DFT results

van der Waals heterostructure of monolayer PtS2 on polar monolayer Al2Te3 (α-In2Se3 structure), commensurate 2×2/√3×√3 heterobilayer, twist angle 30°, strain applied to the polar layer, whose dipole points at PtS2 on its 4-fold coordinated face; rev-vdW-DF2 with spin-orbit coupling (remark: not checked against measurements; rough, as the gap is nearly or fully closed); E_CBM(PtS2) − E_vac(below the polar layer): -5.634 eV